First-principles data

Crystal	Symmetry	Case	Functional	Remark	Zinc-67 nuclear quadrupole coupling constant (NQCC) [MHz]	∫(ρ↑ − ρ↓) dV over the atom's Voronoi cell [electrons]
wurtzite zinc oxide	P63mc, no. 186	substitutional copper impurity at the zinc site complexed with a substitutional lithium impurity at the zinc site, charge 0, spin 1, about Cs symmetry, nucleus: Zn with 4 O at 1.95 to 2.04 Å, 3.23 Å from the atom with the most spin, mean of 2 alike	PBEsol on HSE06 geometries	-	10.4	0.010
alpha-Al2O3	R-3c	Si on Al's site next to Zn on Al's site, charge -1, spin 1/2, about C1 symmetry, nucleus: Zn with 6 O at 1.92 to 2.20 Å, part of the defect, 3.48 Å from the atom with the most spin	r2SCAN on HSE06 geometries	this charge is never the stable one	17.4	0.004